DFT results

## H/Si(100)-(2×1) with H-Si-Si-H dimers, etch step (*Si)2(*SiH)Si• + ClF3(g) → (*Si)2(*SiH)SiF + ClF2(g) (the dangling bond taking F from ClF3), simulation box with 1.18 nm² in-plane area
HSE06-D3(BJ)//r2SCAN+rVV10 results
remark: a structure isn't fully relaxed; its k-points omit Γ, so the gap may be too wide
computed thin-slab band gap including surface states after the reaction step and removal of any gaseous product: 2.09 eV
highest occupied orbital energy ε_HOMO of the slab relative to E_vac (post-step, any volatile product removed): -5.70 eV
slab LUMO energy vs. vacuum after reaction, with any gas-phase product removed: -3.62 eV